Calculated properties

According to r2SCAN ΔSCF on r2SCAN+rVV10 geometries, a surface Ni atom (bonded to 5 Si, and to Ti of the adsorbate; 0.1 Å below the adsorbate-free surface's top heavy atom) beside reacted TiBr4 (split into Br3Ti (on Ni and Si) and Br (on Si)) on bare, unpassivated NiSi(010) (space group No. 62, Pnma setting, b shortest) (surface concentration Γ = 0.89 nm⁻²) (remark: its lab check passed, but had no case like this; the thin slab distorts; the surface is metastable, as it has a lower form; other products may be lower) has a core-level Ni 2p3/2 binding-energy shift (relative to the substrate's own line) of -0.28 eV, an initial-state part of the Ni 2p3/2 shift (relative to the substrate's own line) of -0.25 eV and a final-state (screening) part of the Ni 2p3/2 shift (relative to the substrate's own line) of -0.03 eV.